DFT results

cubic Rh (#225), interstitial O paired with Ti substituting for Rh, 108-site supercell, 4.18 Å apart, sharing 1 host neighbour, O beside 4 Rh
functional: PBEsol on rescaled r2SCAN geometries
remark: not checked against measurements; the interaction reaches far, so further shells and periodic images may matter
binding energy (positive if they attract): 0.098 eV

hydroxylated α-cristobalite SiO<sub>2</sub>(101) (single silanols, 4.9 OH/nm²), surface O atom (bonded to H and Si, and to Mn of the adsorbate; level with the adsorbate-free surface's top heavy atom) beside the adsorbed product of the step O-Mn(EtCp)* + H2O → O-Mn(OH)* + EtCpH (earlier: Mn(EtCp)2 binds at O-H and loses EtCp as EtCpH), coverage 0.61 per nm²
functional: PBEsol ΔSCF on r2SCAN+rVV10 geometries
remark: its lab check passed, but had no case like this; the product may have lower forms
core-level O 1s binding energy (from the vacuum level of the adsorbate-free surface, calibrated to one measured line): 539.55 eV
core-level O 1s binding-energy shift (relative to the substrate's own line): 1.61 eV

wurtzite AlN (P63mc), Co on Al's site, net spin 5 μB at charge +1 and 4 μB at charge 0
functional: r²SCAN
mass-weighted displacement ΔQ between the charge states (+1/0): 0.64 amu^½ Å
largest displacement of an atom between the charge states (+1/0): 0.06 Å

α-Al2O3 (R-3c), Ta on Al's site, net spin 1 μB at charge -3 and 0 μB at charge -4, in a metastable form at charge -3
functional: DD-r2SCAN
remark: one charge is never the lowest (negative U); an unsure charge correction; such values missed their lab check
emission width at 0 K (hole capture at charge -4): 0.66 eV